Computed values

formula & system & theory & remark & ionization energy [eV] \\
\hline
SnSe2 & two-dimensional structure, +2.4% biaxial strain in its plane & HSE06@PBE & - & 6.70 \\
CdGeI6 & two-dimensional structure, -0.8% biaxial strain in its plane & DFT-PBE & - & 5.90 \\
ZrHfP2Cl2 & two-dimensional structure & DFT (LDA) & doubtful & 6.86 \\
As2SeS2 & two-dimensional structure, +2% biaxial strain in its plane & RPBE & - & 5.73 \\
Sb2OS2 & two-dimensional structure & DFT (LDA) & - & 5.59 \\
AgBP2S6 & two-dimensional structure & PBEsol+D3 & doubtful: it relaxed to a cell whose proportions differ from the given one's by over 8% & 5.44 \\
BSb & two-dimensional structure & PBE+D3(BJ) & - & 4.49 \\
SnSb2Te4 & two-dimensional structure, +1.5% uniaxial strain in its plane, at right angles to a shortest lattice vector & DFT-PBEsol & - & 4.90 \\
SrBiSe2F & two-dimensional structure, on the lattice of SrBiS2F & HSE06@PBE & - & 5.19 \\
ZrTiS6 & two-dimensional structure, +1.5% biaxial strain in its plane & DFT-PBEsol & doubtful & 5.80 \\
ScSbSe2Te & two-dimensional structure, +0.5% biaxial strain in its plane & DFT-PBEsol & doubtful & 4.72 \\
W3S4Se2 & two-dimensional structure, +4.5% biaxial strain in its plane & DFT-HSE06 & doubtful & 5.51 \\
PbHgSe2 & two-dimensional structure, -0.75% biaxial strain in its plane & DFT (LDA) & doubtful & 5.58 \\
SnO & two-dimensional structure, +1.5% uniaxial strain along a shortest lattice vector & DFT (LDA) & - & 5.68 \\
Ga2SeS & two-dimensional structure & PBE0@PBE & - & 6.31 \\
CuI & sheet & DFT-PBE & - & 4.80 \\
Sn2PtS3Se3 & sheet & DFT-r2SCAN & doubtful & 5.96 \\
BiI3 & sheet & DFT-r2SCAN & - & 6.81 \\
CdSeMoO6 & two-dimensional structure & rSCAN & - & 8.93 \\
W2Se3Te & sheet & DFT-r2SCAN & doubtful & 4.92 \\
Al2SeS & two-dimensional structure, on the lattice of Ga2SeS & DFT-PBEsol & doubtful & 5.98 \\
Ga6Te3Se2S & two-dimensional structure, +1% biaxial strain in its plane & DFT-PBE & doubtful & 5.65 \\
Sn4Se4TeS3 & two-dimensional structure, on the lattice of Zr4Se4TeS3 & DFT-HSE06 & - & 6.28 \\
ScSbS3 & two-dimensional structure & DFT-HSE06 & doubtful & 5.74 \\